## MgAgAs-type TiPtGe, Zn-for-Ti substitution, sublattice concentration 1/8
PET-OMat-S+D3(BJ) (machine-learned potential) results
substitution energy: 2.24 eV

## CsAlCl4 (Pnma), S-for-Cl substitution (site 1 of 3), sublattice concentration 1/32
r²SCAN+D3(BJ)-ATM results
substitution energy: 2.98 eV